DFT results

Calculations on the reaction HexSH → C6H13S* + H* (by C-H scission; HexSH = hexanethiol) on bare W(110) (1.13 nm² cell) with r²SCAN+rVV10 yield a transition-state Bader charge of the reacting W atom of 0.27 e, a transition-state Bader charge of the reacting C atom of -0.18 e and a transition-state Bader charge of the reacting H atom of -0.23 e.